Simulation summary

Sr2Fe3O5 (Cmmm) was studied in DFT (PBEsol), where its computed band gap equals 0.00 eV.
HfNi$_4$Pt (#216) was studied in DFT (LDA) (remark: doubtful: it includes the strain energy of another functional's geometry), where its energy of formation equals -0.54 eV/atom.
silver gallium oxide (AgGaO$_2$) (#122) (+2.4% uniaxial strain along [110], other dimensions held) was studied in hybrid DFT (HSE06), where its mean distance to the nearest neighbour equals 1.989 Å, its shortest distance from Ga to its first shell of neighbours equals 1.853 Å and its longest distance from Ga to its first shell of neighbours equals 1.855 Å.
cesium hexabromotungstate(V) (CsWBr$_6$) (#166) (+3% biaxial strain in the (0001) plane) was studied in DFT (LDA) (remark: without LO-TO splitting), where its top optical phonon equals 241 cm-1.
Li$_4$Br$_2$IClF$_4$ (#38) was studied in DFT (r2SCAN), where its density equals 3.260 g/cm³, its mean distance to the nearest neighbour equals 2.033 Å, its lattice constant c equals 22.34 Å and its mean distance from the Li site to its 5 nearest neighbours equals 2.155 Å.
Within DFT (LDA), ordered W$_{0.5}$Mo$_{0.5}$Pt (#47) is found to have an energy of formation of -0.26 eV/atom.
Within hybrid DFT (HSE06), Y$_4$Zr$_4$Pb$_3$Sb (#107) (remark: doubtful) is found to have an energy of mixing from YZrPb and YZrSb in the P4/nmm structure of -3.740 meV/atom.
Within DFT (r2SCAN), AlSiCN (#156) (-0.8% uniaxial strain along [11-20]) is found to have a lattice constant a of 3.087 Å, a lattice constant c of 5.025 Å, a density of 3.262 g/cm³, a mean distance to the nearest neighbour of 1.843 Å, a shortest distance from Al to its first shell of neighbours of 1.893 Å and a longest distance from Al to its first shell of neighbours of 2.001 Å.
Sr$_4$PbTe$_5$ (#139) was studied in SCAN+rVV10 (remark: doubtful: it includes the strain energy of another functional's geometry), where its energy of formation equals -1.63 eV/atom.
ordered Mg$_{0.75}$Zn$_{0.25}$Se$_{0.25}$Te$_{0.75}$ (#8) was studied in DFT (r2SCAN), where its static permittivity equals 8.1.
Al$_6$PAs$_5$ (#21) (-0.75% biaxial strain in the (001) plane) was studied in DFT (r2SCAN) (remark: without LO-TO splitting), where its top optical phonon equals 426 cm-1.
Within DFT (PBEsol), BaSiTeO$_6$ (#188) is found to have a static permittivity of 9.4.
zinc oxide (ZnO) (-0.5% uniaxial strain along [1-100]) was studied in HISS, where its lowest optical phonon at the zone centre (negative if imaginary) equals 102.9 cm⁻¹.
CoNi$_3$Si$_8$ (#221) was studied in BEEF-vdW, where its density of states within about 0.4 eV of the Fermi level equals 0.194 states/eV per atom.
Within hybrid DFT (HSE06), Ca$_2$Rh$_3$Mg (#166) (remark: without LO-TO splitting) is found to have a top optical phonon of 342 cm-1.
sodium hexafluorohafnate (Na$_2$HfF$_6$) (#189) was studied in TASK (remark: doubtful), where its hole mass (harmonic mean over directions) equals 5.767 m_e.